Computed values

| formula | symmetry | case | functional | remark | enthalpy relative to the Cmcm structure [meV/atom] |
|---|---|---|---|---|---|
| SrRuO3 | I4/mcm | at 5 GPa | GGA-PBE | doubtful: it includes the strain energy of another functional's geometry | -19.19 |